Relaxed structures from a DFT study of W on Si's site at the C core of the basal 90° Shockley partial in SiC (P63mc)

They can include metastable forms and reference structures, such as a clean host or a free molecule. Learned potentials proposed many of the starting structures, and made any amorphous part.

The defect in the dipole's cell (C448Si447W), relaxed in r2SCAN:
896
Lattice="19.5304 -20.1947 -1.4829 17.7455 20.1947 1.5496 0 0 12.3107" pbc="T T T"
Si 5.346 -2.243 -0.073
C 19.101 -17.971 -0.024
Si 20.899 -17.346 -0.019
C 20.982 -15.452 0
C 15.688 -15.426 -0.01
Si 17.462 -14.803 -0.002
Si 22.775 -14.827 0.008
C 17.499 -12.91 0.017
C 22.814 -12.921 0.028
Si 15.736 -12.278 0.016
Si 21.041 -12.287 0.026
Si 26.386 -12.311 0.046
C 10.429 -10.416 0.023
C 15.737 -10.399 0.032
C 21.053 -10.391 0.041
Si 13.964 -9.783 0.031
Si 19.273 -9.761 0.04
C 8.65 -7.949 0.01
C 13.944 -7.905 0.047
Si 10.423 -7.356 0.037
C 31.812 -5.316 0.03
Si 6.949 -4.828 -0.015
Si 28.18 -4.574 0.036
C 7.039 -2.941 -0.05
C 33.734 -2.812 0
C 28.169 -2.601 0.002
Si 31.966 -2.15 -0.018
C 26.399 -10.394 0.052
Si 24.619 -9.746 0.05
C 19.252 -7.865 0.056
C 24.616 -7.83 0.064
C 29.973 -7.823 0.051
Si 15.699 -7.264 0.054
Si 21.023 -7.231 0.063
Si 26.399 -7.176 0.066
C 10.42 -5.505 0.054
C 15.651 -5.382 0.074
C 20.971 -5.34 0.082
C 26.384 -5.255 0.079
Si 12.163 -4.842 0.065
Si 17.397 -4.731 0.081
Si 22.739 -4.693 0.091
C 12.133 -2.974 0.089
C 17.286 -2.839 0.101
C 22.623 -2.799 0.12
Si 10.376 -2.478 0.059
Si 15.491 -2.226 0.107
Si 20.796 -2.188 0.111
Si 26.226 -2.075 0.13
C 10.36 -0.647 0.069
C 15.269 -0.34 0.129
C 20.579 -0.304 0.13
Si 18.773 0.321 0.116
Si 13.433 0.254 0.165
Si 24.048 0.37 0.19
C 25.842 -0.22 0.298
C 29.62 -0.195 1.304
C 8.152 -0.467 1.424
C 2.917 -0.317 1.434
Si 4.743 0.291 1.408
Si 31.41 0.386 1.429
Si 18.243 -17.334 1.517
C 23.654 -15.47 1.545
C 18.327 -15.442 1.535
Si 14.832 -14.778 1.532
Si 20.109 -14.813 1.542
Si 7.772 -7.34 1.543
C 7.788 -5.48 1.532
C 4.438 -2.871 1.472
C 30.998 -2.759 1.533
Si 7.889 -2.329 1.503
Si 2.711 -2.213 1.469
Si 34.668 -2.186 1.533
Si 29.208 -2.05 1.502
C 34.877 -0.292 1.496
Si 36.68 0.332 1.512
C 4.934 2.183 1.455
C 31.585 2.274 1.502
Si 6.772 2.769 1.466
Si 33.359 2.881 1.518
Si 28.166 3.02 1.526
C 6.817 4.679 1.503
C 28.178 4.868 1.541
Si 8.62 5.295 1.547
Si 29.948 5.45 1.541
C 8.635 7.224 1.548
C 12.206 9.779 1.548
Si 10.429 10.441 1.542
C 15.8 12.31 1.532
C 21.104 12.288 1.541
Si 17.585 12.932 1.532
Si 22.877 12.896 1.543
Si 12.242 12.976 1.529
C 17.645 14.825 1.514
C 22.92 14.777 1.525
Si 14.099 15.485 1.508
Si 19.436 15.453 1.513
C 19.554 17.35 1.487
Si 17.81 17.996 1.483
C 14.857 -12.896 1.551
C 20.151 -12.914 1.561
C 25.487 -12.942 1.58
Si 13.091 -12.273 1.552
Si 18.383 -12.284 1.559
Si 23.711 -12.293 1.572
C 13.088 -10.408 1.566
C 18.389 -10.396 1.575
C 23.725 -10.388 1.585
Si 11.313 -9.807 1.565
Si 16.614 -9.768 1.575
Si 21.942 -9.754 1.584
Si 27.291 -9.745 1.594
C 11.303 -7.946 1.575
C 16.591 -7.879 1.591
C 21.929 -7.851 1.6
C 27.296 -7.817 1.601
Si 13.057 -7.304 1.589
Si 18.354 -7.245 1.598
Si 23.707 -7.209 1.605
Si 29.08 -7.169 1.589
C 13.025 -5.434 1.613
C 18.298 -5.357 1.617
C 23.667 -5.31 1.624
C 29.093 -5.235 1.577
Si 9.547 -4.891 1.59
Si 14.758 -4.76 1.617
Si 20.056 -4.715 1.625
Si 30.924 -4.659 1.565
Si 25.446 -4.645 1.629
C 9.574 -3.033 1.623
C 14.659 -2.873 1.642
C 19.937 -2.822 1.647
Si 18.129 -2.203 1.643
C 10.437 2.181 1.576
C 15.936 2.198 1.631
C 21.25 2.229 1.638
C 26.43 2.39 1.636
Si 12.311 2.765 1.614
Si 17.7 2.835 1.627
Si 22.987 2.877 1.64
C 12.227 4.668 1.586
C 17.614 4.724 1.602
C 22.921 4.761 1.608
Si 14.02 5.328 1.591
Si 19.379 5.364 1.602
Si 24.664 5.432 1.595
C 13.989 7.237 1.572
C 19.339 7.258 1.581
C 24.643 7.302 1.578
C 29.954 7.319 1.56
Si 12.203 7.866 1.563
Si 17.558 7.879 1.575
Si 22.869 7.896 1.58
Si 28.18 7.921 1.563
C 17.551 9.771 1.557
C 22.857 9.768 1.566
Si 15.777 10.408 1.55
Si 21.091 10.4 1.559
Si 26.398 10.382 1.568
C 25.353 -2.745 1.666
Si 12.873 -2.277 1.655
Si 23.489 -2.156 1.664
C 12.552 -0.425 1.721
C 17.923 -0.318 1.656
C 23.221 -0.279 1.715
W 10.289 0.191 1.701
Si 16.106 0.303 1.663
Si 21.421 0.338 1.673
Si 26.624 0.545 1.88
Si 28.832 0.548 2.807
Si 7.324 0.211 2.912
C 7.001 -2.983 3.022
Si 5.314 -2.257 3.014
C 5.511 -0.357 2.967
C 32.236 -0.263 2.982
Si 2.061 0.32 2.983
Si 34.034 0.348 3.03
C 7.636 2.116 3.026
C 2.235 2.212 3.001
C 29.008 2.394 3.043
Si 4.049 2.826 3.002
Si 30.766 2.943 3.048
Si 5.926 5.336 3.045
Si 16.778 15.465 3.049
C 16.894 17.363 3.026
C 19.1 -17.971 3.055
Si 20.897 -17.346 3.061
C 20.982 -15.452 3.079
C 15.688 -15.426 3.068
Si 17.462 -14.803 3.076
Si 22.773 -14.826 3.087
C 17.499 -12.91 3.094
C 22.814 -12.92 3.107
Si 15.736 -12.278 3.094
Si 21.041 -12.286 3.104
Si 26.385 -12.31 3.126
C 10.428 -10.416 3.1
C 15.737 -10.399 3.11
C 21.052 -10.391 3.119
C 26.398 -10.394 3.13
Si 13.964 -9.782 3.109
Si 19.273 -9.761 3.118
Si 24.618 -9.746 3.128
C 8.648 -7.949 3.087
C 13.944 -7.905 3.125
C 19.252 -7.865 3.134
C 24.616 -7.829 3.141
C 29.973 -7.823 3.129
Si 10.419 -7.352 3.11
Si 15.699 -7.263 3.133
Si 21.023 -7.231 3.141
Si 26.399 -7.176 3.143
C 10.408 -5.498 3.129
C 31.813 -5.316 3.107
Si 6.932 -4.849 3.058
Si 28.18 -4.574 3.114
C 33.735 -2.812 3.077
C 28.17 -2.601 3.079
Si 31.967 -2.15 3.059
C 34.204 2.238 3.055
C 9.513 4.637 3.11
C 14.93 4.704 3.135
C 20.276 4.737 3.145
C 25.545 4.832 3.135
C 30.811 4.816 3.075
Si 11.315 5.296 3.121
Si 16.707 5.35 3.136
Si 22.031 5.382 3.142
Si 27.3 5.466 3.091
C 11.308 7.219 3.102
C 16.669 7.25 3.116
C 21.996 7.268 3.121
C 27.295 7.326 3.1
Si 9.528 7.868 3.09
Si 14.884 7.872 3.109
Si 20.22 7.884 3.117
Si 25.52 7.914 3.113
C 9.536 9.79 3.081
C 14.882 9.771 3.091
C 20.208 9.768 3.099
C 25.512 9.774 3.107
Si 13.105 10.417 3.085
Si 18.439 10.404 3.093
Si 23.74 10.39 3.101
C 13.127 12.329 3.07
C 18.459 12.3 3.074
C 23.743 12.266 3.086
Si 14.92 12.945 3.068
Si 20.236 12.921 3.075
C 14.976 14.841 3.05
C 20.291 14.809 3.056
Si 22.072 15.427 3.056
C 15.648 -5.38 3.154
C 20.971 -5.34 3.16
C 26.384 -5.255 3.157
Si 12.138 -4.82 3.153
Si 17.394 -4.729 3.159
Si 22.739 -4.693 3.169
C 12.075 -2.936 3.194
C 17.278 -2.837 3.179
C 22.623 -2.799 3.197
Si 10.307 -2.403 3.233
Si 15.479 -2.221 3.182
Si 20.796 -2.187 3.188
Si 26.226 -2.075 3.208
C 15.241 -0.335 3.202
C 20.579 -0.304 3.206
Si 13.378 0.256 3.228
Si 18.772 0.321 3.191
C 13.226 2.16 3.167
C 18.606 2.214 3.169
C 23.867 2.26 3.186
Si 9.49 2.712 3.155
Si 15.011 2.809 3.161
Si 20.357 2.851 3.171
Si 25.57 2.971 3.173
Si 24.049 0.37 3.267
C 25.843 -0.22 3.375
C 9.739 -0.604 3.609
C 8.217 -0.582 4.289
C 29.621 -0.195 4.382
C 2.891 -0.319 4.531
Si 4.698 0.295 4.512
Si 31.41 0.385 4.506
C 4.914 2.188 4.545
C 17.998 19.891 4.536
Si 18.242 -17.334 4.596
C 23.65 -15.467 4.626
C 18.327 -15.442 4.613
Si 14.832 -14.778 4.609
Si 20.108 -14.812 4.62
C 14.856 -12.896 4.629
C 20.151 -12.913 4.638
Si 13.091 -12.274 4.629
Si 18.383 -12.284 4.637
C 13.088 -10.408 4.644
Si 11.313 -9.807 4.641
C 11.302 -7.944 4.649
Si 7.765 -7.352 4.622
C 7.774 -5.499 4.61
Si 30.925 -4.659 4.643
C 4.424 -2.881 4.558
C 30.999 -2.759 4.611
Si 7.856 -2.409 4.563
Si 2.701 -2.215 4.555
Si 34.668 -2.186 4.611
Si 29.209 -2.05 4.579
C 34.876 -0.292 4.575
Si 36.678 0.332 4.593
C 31.585 2.274 4.579
Si 6.75 2.782 4.559
Si 33.359 2.881 4.595
Si 28.166 3.02 4.603
C 6.809 4.688 4.589
C 28.178 4.868 4.619
Si 8.615 5.297 4.639
Si 29.948 5.45 4.618
C 8.633 7.225 4.629
C 13.99 7.238 4.65
C 29.954 7.319 4.637
Si 12.203 7.865 4.641
Si 28.179 7.921 4.64
C 12.206 9.778 4.625
C 17.55 9.77 4.634
C 22.857 9.768 4.641
Si 10.429 10.441 4.619
Si 15.777 10.407 4.627
Si 21.089 10.398 4.636
Si 26.398 10.382 4.645
C 15.8 12.309 4.609
C 21.1 12.284 4.618
Si 17.585 12.932 4.609
Si 22.872 12.889 4.621
Si 12.242 12.976 4.606
C 17.644 14.824 4.591
C 22.907 14.764 4.603
Si 14.099 15.485 4.585
Si 19.435 15.452 4.59
C 19.551 17.349 4.565
Si 17.807 17.995 4.561
C 25.485 -12.939 4.66
Si 23.71 -12.292 4.651
C 18.389 -10.396 4.653
C 23.725 -10.387 4.663
Si 16.614 -9.767 4.652
Si 21.942 -9.754 4.662
Si 27.291 -9.744 4.672
C 16.591 -7.878 4.668
C 21.929 -7.85 4.677
C 27.296 -7.816 4.679
Si 13.055 -7.3 4.664
Si 18.354 -7.244 4.675
Si 23.707 -7.209 4.683
Si 29.08 -7.168 4.667
C 13.02 -5.427 4.686
C 18.298 -5.357 4.693
C 23.667 -5.31 4.701
C 29.093 -5.235 4.655
Si 9.537 -4.925 4.678
Si 14.753 -4.755 4.694
Si 20.056 -4.714 4.701
Si 25.447 -4.645 4.706
C 9.537 -3.1 4.74
C 14.649 -2.861 4.72
C 19.937 -2.821 4.723
C 25.353 -2.745 4.743
Si 12.861 -2.264 4.737
Si 18.128 -2.202 4.717
Si 23.49 -2.156 4.741
C 17.92 -0.317 4.728
Si 16.101 0.306 4.729
Si 21.423 0.338 4.748
C 10.495 2.091 4.703
C 15.935 2.2 4.704
C 21.251 2.23 4.714
C 26.43 2.39 4.714
Si 12.295 2.767 4.699
Si 17.7 2.835 4.701
Si 22.988 2.877 4.717
C 12.232 4.671 4.666
C 17.614 4.725 4.679
C 22.921 4.761 4.685
Si 14.018 5.33 4.668
Si 19.379 5.365 4.679
Si 24.664 5.432 4.672
C 19.339 7.258 4.658
C 24.643 7.302 4.655
Si 17.558 7.879 4.652
Si 22.869 7.896 4.656
C 12.548 -0.382 4.807
C 23.222 -0.279 4.792
Si 10.672 0.183 4.946
Si 26.624 0.545 4.958
Si 7.46 0.196 5.886
Si 28.832 0.548 5.885
C 5.591 -0.361 6.005
C 19.098 -17.97 6.135
Si 20.895 -17.344 6.141
C 15.688 -15.426 6.145
Si 6.929 -4.861 6.14
C 6.994 -2.994 6.109
Si 5.32 -2.257 6.086
Si 31.967 -2.15 6.137
C 32.235 -0.263 6.06
Si 2.052 0.322 6.073
Si 34.033 0.348 6.109
C 7.671 2.104 6.073
C 2.23 2.214 6.084
C 34.203 2.238 6.133
C 29.007 2.394 6.121
Si 4.042 2.831 6.086
Si 30.766 2.942 6.125
Si 5.922 5.34 6.127
C 13.127 12.329 6.147
Si 14.92 12.945 6.145
C 14.975 14.841 6.128
C 20.286 14.806 6.135
Si 22.066 15.419 6.136
Si 16.778 15.465 6.127
C 16.893 17.363 6.105
C 20.98 -15.45 6.158
Si 17.461 -14.803 6.154
Si 22.771 -14.824 6.166
C 17.499 -12.909 6.172
C 22.813 -12.919 6.185
Si 15.736 -12.278 6.171
Si 21.04 -12.286 6.182
Si 26.386 -12.309 6.203
C 10.429 -10.417 6.177
C 15.737 -10.399 6.187
C 21.052 -10.391 6.197
C 26.399 -10.393 6.208
Si 13.964 -9.782 6.185
Si 19.273 -9.761 6.195
Si 24.618 -9.745 6.206
C 8.648 -7.954 6.165
C 13.944 -7.904 6.2
C 19.253 -7.865 6.211
C 24.616 -7.829 6.219
C 29.973 -7.822 6.206
Si 10.422 -7.362 6.19
Si 15.699 -7.262 6.208
Si 21.024 -7.231 6.218
Si 26.399 -7.175 6.221
C 10.414 -5.515 6.211
C 15.648 -5.378 6.227
C 20.971 -5.34 6.236
C 26.384 -5.255 6.235
C 31.813 -5.316 6.185
Si 12.139 -4.822 6.228
Si 17.396 -4.729 6.234
Si 22.74 -4.693 6.246
Si 28.18 -4.574 6.192
C 33.735 -2.812 6.156
C 28.17 -2.601 6.157
C 13.244 2.17 6.244
C 18.608 2.215 6.243
Si 9.533 2.693 6.207
Si 15.02 2.817 6.238
Si 20.359 2.852 6.247
C 9.522 4.63 6.187
C 14.935 4.71 6.212
C 20.276 4.738 6.222
C 25.545 4.832 6.212
C 30.811 4.815 6.152
Si 11.317 5.298 6.198
Si 16.71 5.353 6.213
Si 22.031 5.382 6.219
Si 27.3 5.466 6.168
C 11.309 7.222 6.181
C 16.671 7.252 6.194
C 21.996 7.268 6.198
C 27.295 7.326 6.177
Si 9.529 7.87 6.168
Si 14.885 7.873 6.186
Si 20.22 7.884 6.194
Si 25.52 7.913 6.19
C 9.537 9.792 6.159
C 14.882 9.773 6.168
C 20.207 9.767 6.177
C 25.511 9.773 6.185
Si 13.105 10.418 6.162
Si 18.438 10.403 6.17
Si 23.737 10.386 6.179
C 18.457 12.299 6.152
C 23.738 12.258 6.164
Si 20.233 12.917 6.153
C 12.08 -2.936 6.268
C 17.282 -2.837 6.254
C 22.624 -2.799 6.274
Si 10.312 -2.41 6.295
Si 15.486 -2.221 6.256
Si 20.798 -2.187 6.264
Si 26.226 -2.075 6.285
C 15.256 -0.335 6.276
C 20.582 -0.304 6.28
Si 13.424 0.276 6.309
Si 18.778 0.322 6.262
Si 24.048 0.37 6.345
C 23.867 2.26 6.263
Si 25.57 2.971 6.251
C 25.842 -0.22 6.453
C 9.881 -0.577 6.599
C 8.3 -0.56 7.306
C 29.62 -0.195 7.46
C 4.432 -2.876 7.635
Si 7.889 -2.394 7.62
Si 2.709 -2.213 7.631
C 2.925 -0.317 7.599
Si 4.755 0.293 7.567
Si 31.409 0.385 7.584
C 4.933 2.186 7.614
Si 6.774 2.768 7.619
C 19.548 17.347 7.648
Si 17.805 17.995 7.643
C 17.993 19.891 7.621
Si 18.241 -17.333 7.674
C 23.654 -15.469 7.701
C 18.326 -15.441 7.691
Si 14.832 -14.779 7.687
Si 20.107 -14.811 7.698
C 14.857 -12.896 7.707
C 20.15 -12.913 7.717
C 25.486 -12.942 7.735
Si 13.092 -12.275 7.706
Si 18.382 -12.284 7.715
Si 23.71 -12.293 7.728
C 13.089 -10.41 7.721
C 18.389 -10.395 7.73
C 23.725 -10.387 7.741
Si 11.315 -9.811 7.719
Si 16.614 -9.768 7.729
Si 21.942 -9.754 7.739
Si 27.291 -9.743 7.75
C 11.306 -7.952 7.727
C 16.591 -7.879 7.744
Si 7.768 -7.353 7.7
Si 13.057 -7.304 7.74
Si 29.08 -7.168 7.744
C 7.78 -5.498 7.689
C 29.093 -5.234 7.732
Si 30.924 -4.659 7.721
C 30.998 -2.759 7.689
Si 34.667 -2.186 7.69
Si 29.208 -2.051 7.657
C 34.875 -0.292 7.655
Si 36.676 0.333 7.675
C 31.585 2.274 7.657
Si 33.358 2.881 7.673
Si 28.165 3.02 7.681
C 6.817 4.68 7.66
C 12.239 4.676 7.743
C 28.178 4.868 7.696
Si 8.623 5.294 7.709
Si 14.023 5.334 7.745
Si 29.948 5.449 7.696
C 8.634 7.225 7.705
C 13.992 7.242 7.727
C 19.34 7.259 7.736
C 24.643 7.301 7.733
C 29.954 7.318 7.715
Si 12.205 7.868 7.717
Si 17.56 7.88 7.73
Si 22.869 7.894 7.735
Si 28.18 7.92 7.717
C 12.207 9.781 7.702
C 17.551 9.771 7.712
C 22.856 9.766 7.72
Si 10.43 10.443 7.696
Si 15.777 10.408 7.705
Si 21.088 10.396 7.714
Si 26.397 10.379 7.723
C 15.8 12.31 7.687
C 21.098 12.282 7.696
Si 17.584 12.931 7.687
Si 22.869 12.884 7.699
Si 12.242 12.976 7.684
C 17.643 14.824 7.67
C 22.904 14.758 7.682
Si 14.099 15.485 7.664
Si 19.433 15.451 7.67
C 21.929 -7.85 7.755
C 27.296 -7.816 7.756
Si 18.355 -7.245 7.751
Si 23.707 -7.208 7.761
C 13.025 -5.43 7.76
C 18.3 -5.358 7.769
C 23.667 -5.31 7.779
Si 9.545 -4.925 7.75
Si 14.758 -4.756 7.769
Si 20.058 -4.715 7.778
Si 25.446 -4.645 7.784
C 9.559 -3.095 7.806
C 14.661 -2.863 7.794
C 19.942 -2.822 7.799
C 25.353 -2.745 7.821
Si 12.878 -2.264 7.808
Si 18.136 -2.203 7.792
Si 23.489 -2.156 7.819
C 17.937 -0.317 7.799
Si 16.131 0.309 7.797
Si 21.421 0.338 7.826
C 10.515 2.089 7.777
C 15.946 2.203 7.778
C 21.249 2.229 7.792
C 26.43 2.39 7.792
Si 12.31 2.773 7.774
Si 17.706 2.838 7.778
Si 22.987 2.877 7.795
C 17.617 4.727 7.756
C 22.921 4.761 7.763
Si 19.381 5.366 7.756
Si 24.664 5.431 7.75
C 12.596 -0.376 7.878
C 23.221 -0.279 7.87
Si 10.717 0.187 8.005
Si 26.623 0.545 8.036
Si 7.518 0.207 8.967
Si 28.831 0.548 8.963
C 5.635 -0.357 9.076
C 32.234 -0.263 9.138
Si 2.073 0.321 9.143
C 7.694 2.109 9.145
C 19.1 -17.97 9.21
Si 20.898 -17.345 9.215
C 20.981 -15.45 9.234
C 15.688 -15.426 9.223
Si 17.461 -14.802 9.232
Si 22.774 -14.826 9.242
Si 15.737 -12.279 9.249
C 8.649 -7.953 9.244
Si 6.939 -4.848 9.215
C 7.019 -2.971 9.177
C 33.734 -2.812 9.234
C 28.169 -2.601 9.235
Si 5.339 -2.25 9.159
Si 31.966 -2.15 9.215
Si 34.031 0.349 9.187
C 2.238 2.214 9.158
C 34.202 2.239 9.211
C 29.007 2.394 9.198
Si 4.052 2.827 9.157
Si 30.766 2.942 9.203
C 30.811 4.815 9.23
Si 5.926 5.335 9.199
Si 27.3 5.466 9.246
Si 9.53 7.874 9.242
C 9.537 9.794 9.235
C 14.883 9.774 9.246
Si 13.106 10.419 9.239
Si 18.438 10.404 9.249
C 13.127 12.33 9.225
C 18.457 12.299 9.23
C 23.739 12.258 9.242
Si 14.92 12.945 9.223
Si 20.234 12.918 9.231
C 14.975 14.841 9.206
C 20.288 14.807 9.213
Si 22.069 15.422 9.214
Si 16.778 15.465 9.206
C 16.892 17.362 9.185
C 17.499 -12.909 9.25
C 22.814 -12.92 9.262
Si 21.041 -12.286 9.259
Si 26.385 -12.308 9.279
C 10.429 -10.417 9.256
C 15.738 -10.4 9.264
C 21.052 -10.391 9.274
C 26.398 -10.392 9.285
Si 13.965 -9.784 9.262
Si 19.273 -9.761 9.273
Si 24.618 -9.745 9.283
C 13.946 -7.907 9.276
C 19.252 -7.865 9.289
C 24.616 -7.829 9.297
C 29.973 -7.823 9.284
Si 10.425 -7.366 9.265
Si 15.7 -7.264 9.285
Si 21.024 -7.231 9.296
Si 26.399 -7.175 9.299
C 10.421 -5.522 9.281
C 15.653 -5.381 9.303
C 20.971 -5.34 9.315
C 26.384 -5.255 9.312
C 31.812 -5.316 9.263
Si 12.148 -4.829 9.302
Si 17.4 -4.731 9.311
Si 22.74 -4.693 9.324
Si 28.18 -4.574 9.269
C 12.1 -2.945 9.336
C 17.293 -2.839 9.329
Si 15.504 -2.223 9.328
Si 20.797 -2.188 9.343
C 15.306 -0.336 9.338
Si 18.776 0.321 9.344
C 13.265 2.176 9.318
C 18.606 2.214 9.324
C 23.866 2.26 9.341
Si 9.555 2.706 9.266
Si 15.033 2.824 9.314
Si 20.358 2.851 9.326
Si 25.569 2.97 9.328
C 9.529 4.638 9.258
C 14.942 4.715 9.29
C 20.276 4.738 9.301
C 25.545 4.832 9.29
Si 11.323 5.305 9.272
Si 16.714 5.356 9.29
Si 22.031 5.382 9.298
C 11.311 7.226 9.258
C 16.673 7.254 9.271
C 21.996 7.268 9.277
C 27.295 7.326 9.255
Si 14.887 7.876 9.263
Si 20.22 7.884 9.273
Si 25.52 7.912 9.268
C 20.207 9.767 9.256
C 25.511 9.772 9.263
Si 23.738 10.385 9.257
C 22.624 -2.799 9.353
Si 10.338 -2.414 9.355
Si 26.226 -2.075 9.363
C 20.58 -0.304 9.361
Si 13.507 0.282 9.356
Si 24.047 0.37 9.423
C 25.842 -0.22 9.531
C 9.941 -0.573 9.625
C 8.367 -0.547 10.407
C 29.619 -0.195 10.538
Si 4.779 0.293 10.642
C 4.445 -2.87 10.709
Si 7.916 -2.38 10.697
Si 2.718 -2.212 10.706
Si 29.208 -2.05 10.735
C 2.94 -0.316 10.674
C 34.877 -0.292 10.73
Si 36.679 0.333 10.747
Si 31.409 0.386 10.662
C 4.94 2.186 10.687
C 31.584 2.274 10.735
Si 6.778 2.765 10.69
C 6.819 4.679 10.733
C 17.645 14.824 10.748
Si 14.099 15.485 10.741
Si 19.436 15.453 10.748
C 19.554 17.35 10.725
Si 17.81 17.996 10.719
C 18.005 19.892 10.695
Si 18.242 -17.333 10.75
C 23.656 -15.471 10.777
C 18.327 -15.442 10.768
Si 14.832 -14.778 10.765
Si 20.109 -14.812 10.775
C 14.857 -12.896 10.785
C 20.151 -12.913 10.794
C 25.488 -12.943 10.812
Si 13.092 -12.274 10.784
Si 18.383 -12.284 10.792
Si 23.711 -12.294 10.805
C 13.089 -10.408 10.799
C 18.389 -10.396 10.808
C 23.725 -10.388 10.818
Si 11.314 -9.809 10.798
Si 16.614 -9.768 10.807
Si 21.942 -9.754 10.817
Si 27.291 -9.744 10.827
C 11.305 -7.948 10.808
C 16.591 -7.879 10.823
C 21.929 -7.851 10.833
C 27.296 -7.816 10.834
Si 7.766 -7.349 10.778
Si 13.06 -7.308 10.816
Si 18.354 -7.245 10.83
Si 23.707 -7.209 10.839
Si 29.08 -7.169 10.822
C 7.78 -5.493 10.766
C 13.033 -5.439 10.833
C 18.299 -5.358 10.849
C 29.093 -5.235 10.81
Si 9.548 -4.939 10.815
Si 14.766 -4.761 10.845
Si 30.924 -4.659 10.799
C 9.568 -3.12 10.848
C 30.998 -2.759 10.766
Si 34.668 -2.185 10.767
C 10.545 2.107 10.827
Si 12.329 2.791 10.844
Si 33.358 2.881 10.751
Si 28.165 3.02 10.759
C 12.247 4.686 10.819
C 17.616 4.726 10.835
C 22.921 4.761 10.841
C 28.178 4.868 10.774
Si 8.62 5.307 10.774
Si 14.029 5.339 10.822
Si 19.38 5.365 10.835
Si 24.663 5.431 10.828
Si 29.948 5.449 10.774
C 8.633 7.232 10.778
C 13.995 7.244 10.804
C 19.34 7.258 10.815
C 24.643 7.301 10.811
C 29.954 7.318 10.792
Si 12.206 7.869 10.795
Si 17.56 7.88 10.809
Si 22.869 7.895 10.813
Si 28.18 7.92 10.796
C 12.207 9.781 10.78
C 17.551 9.771 10.791
C 22.857 9.767 10.799
Si 10.43 10.442 10.774
Si 15.777 10.408 10.783
Si 21.09 10.398 10.792
Si 26.398 10.379 10.801
C 15.8 12.31 10.766
C 21.101 12.285 10.774
Si 17.585 12.932 10.766
Si 22.873 12.89 10.776
Si 12.242 12.976 10.762
C 22.912 14.767 10.759
C 23.667 -5.31 10.857
Si 20.057 -4.715 10.857
Si 25.446 -4.645 10.862
C 14.682 -2.87 10.865
C 19.94 -2.822 10.879
C 25.352 -2.745 10.899
Si 12.91 -2.275 10.869
Si 18.133 -2.204 10.874
Si 23.488 -2.157 10.897
C 12.712 -0.379 10.889
C 17.93 -0.319 10.886
C 23.22 -0.279 10.948
Si 10.923 0.225 10.917
Si 16.119 0.305 10.89
Si 21.42 0.338 10.906
C 15.94 2.199 10.862
C 21.249 2.229 10.871
C 26.43 2.39 10.87
Si 17.704 2.836 10.859
Si 22.987 2.877 10.874
Si 26.623 0.545 11.113
Si 28.831 0.548 12.041
Si 7.558 0.206 12.118
C 5.643 -0.353 12.164
C 32.235 -0.263 12.215
Si 2.069 0.321 12.212
C 7.693 2.119 12.221
C 2.239 2.214 12.232
Si 4.054 2.826 12.231
Si 34.033 0.349 12.263
C 34.203 2.239 12.288
C 29.007 2.394 12.276
Si 9.527 2.739 12.292
Si 30.766 2.942 12.281
C 9.522 4.655 12.318
C 30.811 4.815 12.308
Si 5.928 5.334 12.274
Si 11.321 5.306 12.345
Si 27.3 5.466 12.324
C 11.311 7.226 12.334
C 16.671 7.251 12.349
C 27.295 7.326 12.333
Si 9.529 7.871 12.321
Si 14.886 7.874 12.342
Si 25.52 7.913 12.346
C 9.537 9.792 12.314
C 14.882 9.773 12.325
C 20.208 9.769 12.334
C 25.511 9.774 12.341
Si 13.105 10.418 12.318
Si 18.439 10.405 12.327
Si 23.738 10.387 12.335
C 13.127 12.33 12.303
C 18.459 12.3 12.308
C 23.74 12.261 12.32
Si 14.92 12.945 12.301
Si 20.237 12.921 12.309
C 14.976 14.841 12.284
C 20.293 14.81 12.29
Si 22.076 15.428 12.29
Si 16.778 15.465 12.283
C 16.893 17.363 12.261
C 13.242 2.161 12.404
C 18.606 2.214 12.403
C 23.867 2.26 12.419
Si 15.021 2.811 12.397
Si 20.357 2.851 12.404
Si 25.569 2.971 12.406
C 14.935 4.707 12.369
C 20.276 4.737 12.379
C 25.545 4.832 12.368
Si 16.71 5.352 12.369
Si 22.031 5.382 12.376
C 21.996 7.268 12.355
Si 20.22 7.884 12.351
C 18.003 19.892 13.767
